manganese aluminate spinel, temperature: 300, mass of: Mn, mass: 24.3 / Boltzmann equation in r2SCAN, with Mn's mass set to 24.3 (remark: without scattering by spins) / r2SCAN Boltzmann-transport lattice thermal conductivity κ_lat at 300 K, averaged over x, y and z, with the mass of one element artificially changed 21.00 W m⁻¹ K⁻¹ / largest eigenvalue of κ_lat (r2SCAN, phonon BTE, T = 300 K, one element's mass altered) 21.00 W m⁻¹ K⁻¹ / r2SCAN BTE phonon thermal conductivity κ_ph in the direction of poorest heat conduction at 300 K, with one element assigned a different mass 21.00 W m⁻¹ K⁻¹ / lattice thermal conductivity anisotropy κ_max/κ_min at 300 K with one element's mass changed (BTE, r2SCAN) 1.00 / orientationally averaged lattice thermal conductivity κ_l at 300 K with monoisotopic elements and mass substitution on one species (Peierls–Boltzmann equation, r2SCAN) 21.04 W m⁻¹ K⁻¹ / κ_ph,a (300 K, r2SCAN BTE, modified mass for one atomic species) 21.00 W m⁻¹ K⁻¹